{"compound": "rhombohedral Y2InP", "space_group": "R-3m", "method": "PBEsol", "enthalpy of formation [eV/atom]": -1.1}
{"compound": "hexagonal Fe2Ni7", "space_group": "P-62m", "system": "Cu at the Fe position, on 1 of 6 sublattice sites", "method": "PBEsol", "near-Fermi-level density of states (DOS, window half-width ≈ 0.4 eV) [states/eV per atom]": 1.152, "spin polarisation near the Fermi level [%]": -49.83, "total spin moment m_s of the cell [Bohr magnetons]": 25.74, "highest spin magnetic moment among all atomic sites [Bohr magnetons]": 2.681}
{"compound": "δ′-Ti2N", "system": "Ta at the Ti position, on 1 of 20 sublattice sites", "method": "PBEsol", "energy of substitution [eV]": 0.7}
{"compound": "CePtIn", "space_group": "P-62m", "method": "r²SCAN", "near-Fermi-level density of states (DOS, window half-width ≈ 0.2 eV) [states/eV per atom]": 1.726}